Calculated properties

reaction Al(N(CH3)2)(dmap)* → Al(N(CH3)2)* + dmap* on Al-terminated Ni2Al3(10-11), dmap: 1-dimethylamino-2-propoxide by harmonic transition-state theory on RPBE//rev-vdW-DF2 => log10(k<sub>f</sub>/s⁻¹) at 200 °C -7.7, log10(k<sub>f</sub>/s⁻¹) at 300 °C -4.2, log10(k<sub>f</sub>/s⁻¹) at 400 °C -1.7, log10 of the reverse rate constant in s⁻¹ at 300 °C, per site at unit coverages -2.8
gaseous SbCl2(NEt2)⁺, doublet, cation of: dichloro(diethylamido)antimony by ωB97X-D3(BJ) (remark: the ion is at best metastable) => Hirshfeld charge on Sb 0.63 e, lowest Hirshfeld (stockholder) charge at any one chlorine centre -0.09 e, highest net charge on an individual chlorine atom from Hirshfeld population analysis -0.07 e, Hirshfeld charge of the diethylamido group 0.53 e, Hirshfeld ρ<sub>s</sub>(Sb) 0.01, lowest Hirshfeld spin population on a single Cl atom 0.00
bare Cu(111), F atom (bonded to Sn, and to 2 Cu of the surface) of intact adsorbed SnF4, coverage 1.14 per nm² by r2SCAN on r2SCAN+rVV10 geometries (remark: partly dissociated, with a bond stretched by over 18%) => ground-state q<sub>Bader</sub>(F) -0.77 e, QTAIM charge of F in the presence of the core hole, including the hole's charge -0.09 e, ΔN<sub>Bader</sub> of the adsorbate (core-hole state minus ground state, overestimates charge transfer) 0.37
amorphous Ga-Zn oxide (Ga:Zn = 2:1), O atom (neighbours Ga at 1.92 Å (which has 4 O), Zn at 1.94 Å (4 O), Zn at 2.00 Å (4 O), Zn at 2.16 Å (4 O)), defect-free, quenched sample 4 by r2SCAN ΔSCF (remark: not checked against measurements; a learned potential made the glass) => ΔBE(O 1s) relative to the O mean in the defect-free film 0.17 eV
amorphous HfO<sub>2</sub> film on amorphous In<sub>3</sub>GaZn<sub>2</sub>O<sub>8</sub>, O atom (bonded to 1 Al at 1.88 Å, 1 Zn at 1.94 Å and 1 In at 2.11 Å; bonded to the added Al; 1.3 Å into the amorphous In3GaZn2O8 from the interface) at Al on In's site with added H (charge +1; 0.6 Å into the amorphous In3GaZn2O8 from the interface) in a stack by HSE06 ΔSCF (remark: atoms' shifts narrowly missed their lab check; one small model of the interface) => O 1s XPS peak shift toward higher binding energy from the average position inside the amorphous In<sub>3</sub>GaZn<sub>2</sub>O<sub>8</sub> before the defect is introduced -0.08 eV
aqueous cleavage of the Al-O bond of [Al(OH)3-OSi(OH)3]⁻ (a cluster model of a silicate of Al) by H2O2 (keeping its O-O bond), 3 further explicit waters, etchant at 1 mol/L, a path on which the metal first binds the new group by ωB97M-V/SMD//B3LYP-D4 (remark: this method missed its lab check; the metal has fewer neighbors than in many solids, so may react far more easily than its film; the metal may hold too few waters; ωB97M-V's barriers on metals are below measured ones; forms with a further bridge, which can be much lower, were left out) => gas-phase electronic energy component of the Gibbs free energy of activation at 25 °C 71.1 kJ/mol, continuum solvation contribution to ΔG‡ at 25 °C 3.2 kJ/mol, vibrational zero-point term in the activation Gibbs energy at T = 25 °C -8.0 kJ/mol, thermal enthalpy correction to ΔG‡ (excluding ZPE) at 25 °C -5.4 kJ/mol, −TΔ‡S (25 °C) 11.6 kJ/mol
a free-standing (001) film of 6 cation layers cut from monoclinic (P21/c) ZrO2, 2×1 cell, bare, doped with 2 Lu for Zr and 1 O vacancy per 54 Å² cell, dopants in the outermost cation layer by LDA on r2SCAN+rVV10 geometries (remark: not checked against measurements) => Lu solution energy with bixbyite Lu<sub>2</sub>O<sub>3</sub> as source and monoclinic ZrO<sub>2</sub> as sink -0.042 eV per Lu, change in vacuum-level discontinuity on dopant incorporation (surface near the dopants minus remote surface) -0.82 eV
protolytic ligand substitution of NbI5(g) with (CH3)2NNH2(g) that produces Nb(CH3N(CH3)NH)I4(g) and releases HI(g) by PW6B95-D3(BJ)//ωB97X-D3(BJ) (remark: the same calculation in ωB97M-V missed its lab check on transition metals' reaction enthalpies) => ΔH of reaction at 298 K -35.1 kJ/mol
HfZrO<sub>4</sub> (Pc), La-H pair (La<sub>Hf</sub>–H<sub>i</sub>), polar orthorhombic phase, Hf and Zr in alternate (001) planes, charge -1, spin 1/2, about C1 symmetry, nucleus: Zr with 7 O at 2.07 to 2.30 Å, with the most spin by PBEsol on HSE06 geometries (remark: hardly checked against measurements for such a metal; this charge is never the stable one; much of the isotropic part may be the PAW potential's error; the isotropic part is numerically unsure by about 3 MHz; the orbital term is left out, and may be large; the isotropic part lacks core polarization) => ⁹¹Zr isotropic hyperfine coupling constant 13.5 MHz
CH<sub>2</sub>CNCH<sub>2</sub>(ads) → CH<sub>2</sub>NCCH(ads) + H(ads) on Al/Cu-terminated η2-CuAl(001) in the b < c < a axis setting by rev-vdW-DF2 (remark: this method missed its lab check) => reaction barrier measured from the adsorbed reactant 1.74 eV
HfO<sub>2</sub> (polar orthorhombic, Pca2_1) co-doped with La on 12.5% and Si on 6.25% of cation sites, with charge-compensating vacancies on 3.12% of the O sublattice, stress-free, one quasi-random Hf26La4Si2O62 cell by PBEsol (remark: not checked against measurements) => Hill bulk modulus, B<sub>H</sub> 182 GPa, Hill-averaged shear modulus 65 GPa
Hg-doped GaSb (F-43m, 5.5×10²⁰ cm⁻³, 3.12% of Ga sites substituted), periodic array of neutral dopants, at the undoped r2SCAN+rVV10 lattice, no spin-orbit coupling by LAK on r2SCAN geometries (remark: the same calculation in HSE06 missed its lab check) => optical bandgap increase with E<sub>F</sub> lowered rigidly in the undoped host bands to give the same hole count 0.471 eV, rigid-band optical mass of the undoped host at the same hole density 0.325 mₑ, rigid-band unscreened plasma energy of the pristine host at equal hole density 1.53 eV
amorphous HfO<sub>2</sub> film on amorphous InGaZnO<sub>4</sub>, added F atom (bonded to 1 In at 2.11 Å, 1 Zn at 2.13 Å and 1 Hf at 2.72 Å; 0.9 Å into the amorphous InGaZnO4 from the interface) at an O vacancy with added F (charge +1; 0.9 Å into the amorphous InGaZnO4 from the interface) in a stack by PBEsol ΔSCF on HSE06 geometries (remark: atoms' shifts narrowly missed their lab check; one small model of the interface; includes a wider rearrangement of the stack) => F 1s core level to amorphous InGaZnO<sub>4</sub> VBM energy separation (calibrated to one measured peak) 682.46 eV
MgO (Fm-3m), Li on Mg's site next to N on O's site, charge +3, spin 1/2, about Cs symmetry, nucleus: Mg with 6 O at 2.03 to 2.38 Å, 3.3 Å from the atom with the most spin, mean of 2 alike by r2SCAN on HSE06 geometries (remark: the isotropic part lacks core polarization) => isotropic hyperfine constant a(²⁵Mg) -0.42 MHz, anisotropic ²⁵Mg hyperfine coupling constant b (A∥ = a + 2b) -0.22 MHz
amorphous La<sub>2</sub>O<sub>3</sub> film on amorphous HfO<sub>2</sub>, O atom (bonded to 4 La at 2.27 to 2.55 Å; 4.4 Å from the defect's centre; 5.0 Å into the amorphous La2O3 from the interface) at an O vacancy (charge 0; 3.5 Å into the amorphous La2O3 from the interface) in a stack by HSE06 ΔSCF (remark: atoms' shifts narrowly missed their lab check; one small model of the interface; includes a wider rearrangement of the stack; atoms move off their sites; the atoms were relaxed in a higher electronic state) => O 1s XPS peak shift toward higher binding energy from the average position inside the amorphous La<sub>2</sub>O<sub>3</sub> before the defect is introduced -0.31 eV
NH<sub>2</sub> adsorbate on a substrate-free MoSe<sub>2</sub> monolayer, coverage 0.66 per nm², intact by rev-vdW-DF2//r2SCAN+rVV10 (remark: not checked against measurements) => energy of adsorption, negative when adsorption is favorable -0.28 eV
diamond cubic Si (Fd-3m), As on Si's site next to interstitial Si, net spin 1 μB at charge +2 and 0 μB at charge +1, in a metastable form at charge +1 by HSE06 (remark: one charge is never the lowest (negative U); it has rearranged away from the named sites; the pair isn't bound at some charges; such values missed their lab check) => structural relaxation energy of the q = +2 state from the atomic positions of the q = +1 state 0.29 eV, Huang–Rhys S of the final charge state +2 after a vertical transition at the geometry of charge state +1 14, effective phonon energy ħΩ in charge state +2, along the +2/+1 configuration coordinate 20 meV, structural relaxation energy of the q = +1 state from the atomic positions of the q = +2 state 0.20 eV, Huang–Rhys S of the final charge state +1 after a vertical transition at the geometry of charge state +2 13, effective phonon energy ħΩ in charge state +1, along the +2/+1 configuration coordinate 15 meV
monoclinic HfO<sub>2</sub>, S-Sn pair (SO–SnHf), charge +1, spin 1/2, on the O site with 3 Hf at a mean 2.08 Å, about C1 symmetry, nucleus: Hf with 6 O at 2.03 to 2.23 Å and 1 S at 2.82 Å, 2.82 Å from the atom with the most spin by HSE06 (remark: this charge is never the stable one) => Voronoi atomic spin population ρ 0.033 electrons, net p-electron spin within the atom's projector augmented-wave sphere 0.002 electrons, N<sub>d</sub>↑ − N<sub>d</sub>↓ in the atom's PAW sphere 0.014 electrons
amorphous In-Ga-Zn oxide (In:Ga:Zn = 2:3:1), O atom (neighbours In at 2.02 Å (which has 4 O), In at 2.08 Å (6 O), In at 2.18 Å (6 O)), defect-free, quenched sample 4, 1 eV broadening, energy scale calibrated to ZnO's measured peak by LAK with a full core hole on r2SCAN geometries (remark: not checked against measurements; a learned potential made the glass) => O K-edge XANES peak height (absolute cross section, peak 1 of 4) 1.02 Mb, σ<sub>abs</sub> at O K-edge peak 2 of 4 0.71 Mb, peak absorption cross section σ<sub>peak</sub> at the oxygen K edge (3rd peak out of 4) 0.49 Mb, O K-edge NEXAFS peak height (absolute cross section, 4th of 4 peaks) 0.49 Mb
Al<sub>2</sub>O<sub>3</sub> on (0001)-oriented Al<sub>0.25</sub>Ga<sub>0.75</sub>N, Ga atom (bonded to 1 O at 1.91 Å and 3 N at 1.93 to 1.97 Å; 3.5 Å from the defect's centre; 0.9 Å into the Al0.25Ga0.75N from the interface at the Ga face (0001) of Al0.25Ga0.75N) at interstitial H (charge +1; 0.7 Å into the amorphous Al2O3 from the interface at the Ga face (0001) of Al0.25Ga0.75N) in a stack by HSE06 ΔSCF (remark: atoms' shifts narrowly missed their lab check; one small model of the interface; the glass has partly ordered; a bond of the stack has broken) => Ga 2p binding energy shift referenced to the average in the interior of defect-free Al<sub>0.25</sub>Ga<sub>0.75</sub>N 0.84 eV
amorphous SiO2 with 4.1 F per nm², intact adsorbed Hf(NEtMe)4, coverage 0.69 per nm² by r2SCAN on r2SCAN+rVV10 geometries (remark: one small patch, and a learned potential made the glass; the surface is metastable, as it has a lower form) => adsorbate-induced vacuum level shift relative to the adsorbate-free surface -1.01 eV
adsorbate-free Si<sub>0.5</sub>Ge<sub>0.5</sub>(100)-p(2×2) (buckled dimers), etch step (*Ge)(*GeF)(*Si)SiF → the surface without it + SiF2(g) (SiF2 leaving, with its neighbour's F; once the site has reacted with 1 F2), 1.22 nm² cell by rev-vdW-DF2//r2SCAN+rVV10 (remark: r2SCAN+rVV10 missed its lab check on barriers; for the first to leave a perfect terrace; it's only for a move to another site; one random arrangement of the alloy; the saddle may be that of another motion) => activation energy relative to an intermediate 2.29 eV, activation barrier in the backward direction from an intermediate 0.98 eV, overall activation barrier including desorption (largest uphill energy difference from any state to a later one) 2.62 eV
Ga vacancy near the interface of Al<sub>2</sub>O<sub>3</sub> on the Ga-terminated surface of GaAs(001), 0.1 Å into the GaAs from interface 1, the upper cation-terminated (001) face of GaAs against Al2O3, at a site bonded to 2 As + 3 O by HSE06 (remark: one site in one model) => total spin moment in charge state -1 0.00 μ_B, d<sub>min</sub>(As–As) across the vacancy, q = -1 2.57 Å
(110) surface of GaP, otherwise clean, reaction Ga(C2H5)2* → GaC2H5* + H* + C2H4(g) (β-hydride elimination; the group's β H atom goes to a surface Ga atom that is three or more bonds from its site) at two bonded surface atoms (Ga-H and P-Ga(C2H5)2), 1.25 nm² cell by transition-state theory on RPBE//r2SCAN+rVV10 (remark: not checked against measurements) => log10 of the first-order rate constant for barrier crossing in 1/s at 400 °C 3.1, log10 of the first-order rate constant for barrier crossing in 1/s at 550 °C 4.8, log10 of the first-order rate constant for barrier crossing in 1/s at 700 °C 6.0
SiH<sub>3</sub>Cl* → SiH<sub>2</sub>Cl* + H* on Si-terminated IrSi(011) (b < a < c) with 19.1 Ir nm⁻² preadsorbed, 1.57 nm² cell by harmonic transition-state theory on optB88-vdW//rev-vdW-DF2 (remark: the same calculation in rev-vdW-DF2 missed its lab check on clean surfaces' barriers; an adsorbed state may be short-lived; the saddle is mainly another motion than the bond's breaking) => log10 of the reverse rate constant in s⁻¹ at 300 °C, per site at unit coverages -5.7
elementary step cyclo[C(CHCH)CH(O)CHCHCH]* → cyclo[C(CHC)CH(O)CHCHCH]* + H* on the Rh(100) surface by optB88-vdW//rev-vdW-DF2 (remark: not checked against measurements) => reaction energy relative to isolated adsorbed species, without coadsorbate interactions 0.07 eV
CuAl<sub>2</sub> (I4/mcm), vacancy-mediated Nb diffusion, on Al's site, paired with a vacancy of Al by r2SCAN => Q<sub>B</sub>(Nb, TS) from Bader charge analysis 0.55 e, μ(Nb) at the transition state 0 μ_B, relaxation volume at the saddle point -4.2 Å³, shortest Nb-Cu interatomic distance at the saddle point 2.51 Å, shortest Nb-Al interatomic distance at the saddle point 2.78 Å
a-Zn<sub>2</sub>SiO<sub>4</sub>, reaction Si-O + HCl → Si-Cl + H-O of one molecule with one Si-O bond, mean over 3 typical bonds by r2SCAN on r2SCAN+rVV10 geometries (remark: the same calculation in r2SCAN+rVV10 missed its lab check on reaction energies; a learned potential made the glass; the search is unsure in glasses with a metal; many such bonds gave no path; at some sites the attacked bond doesn't fully break; at some sites it includes a lasting rearrangement of the glass) => reaction energy ΔE referenced to the isolated molecule and the bare glass, negative if favorable 1.93 eV
gaseous [GaBr3]2, name: gallium tribromide dimer by G0W0@ωB97X-D3(BJ)//ωB97X-D3(BJ) (remark: not checked against measurements) => binding energy of occupied level 2 counted down from the HOMO, degenerate levels counted once 11.1 eV, binding energy of occupied level 3 counted down from the HOMO, degenerate levels counted once 11.2 eV, binding energy of occupied level 4 counted down from the HOMO, degenerate levels counted once 11.6 eV, binding energy of occupied level 5 counted down from the HOMO, degenerate levels counted once 12.0 eV, binding energy of occupied level 6 counted down from the HOMO, degenerate levels counted once 12.5 eV, binding energy of occupied level 7 counted down from the HOMO, degenerate levels counted once 13.4 eV
monoclinic ZrO<sub>2</sub>, C in an interstitial position (C<sub>i</sub>), net spin 1 μB at charge -1 and 0 μB at charge -2, in a metastable form at charge -2 by HISS (remark: one charge is never the lowest (negative U); the host also self-traps holes; such barriers missed their lab check, and real ones can be far lower) => Marcus activation energy for hole capture by the defect in charge state -2 1.91 eV
GaN, Ca-Sn pair (CaGa–SnGa), in its lowest form at each charge by HSE06 (remark: not checked against measurements) => P<sub>min</sub> (q = 0), lowest principal value of the elastic dipole tensor P<sub>ij</sub> (P > 0 for expansion) 17.4 eV, middle principal value of the elastic dipole tensor P<sub>ij</sub> at q = 0 (positive = expands the crystal) 23.1 eV, elastic dipole tensor, max. principal value (q = 0, > 0 for expansion) 23.4 eV
a-Si<sub>2</sub>N<sub>2</sub>O slab carrying 1.7 NH<sub>2</sub>, 3.4 OH and 3.4 NH per nm² of surface, etch step (*N)(*O)2SiF + H2O(g) → (*O)2SiF(OH) + *NH (H2O breaking the Si-N back bond), at the Si that starts bonded to F at 1.59, O at 1.62, O at 1.62 and N at 1.70 Å, whose 1.70 Å bond breaks, 1.18 nm² cell by r2SCAN+rVV10 (remark: not checked against measurements; one patch of a glass that a learned potential made; one site of one small amorphous model; the surface is metastable, as it has a lower form) => E<sub>ads</sub> of the reactant (negative if bound) -0.84 eV